When CoNiGeSi [Pm, No. 6] (superlattice with 1/1 periodicity) is calculated with PBE, the mean Ni–neighbor distance (10 nearest neighbors) is 2.554 angstrom and the mean Co–neighbor distance (10 nearest neighbors) is 2.526 angstrom.
We ran PBEsol on Co2NiPdGeSi3 [Pm, No. 6] (superlattice with 1/1 periodicity) and found that its mean Ni–neighbor distance (10 nearest neighbors) is 2.561 angstrom and its mean Pd–neighbor distance (10 nearest neighbors) is 2.586 angstrom.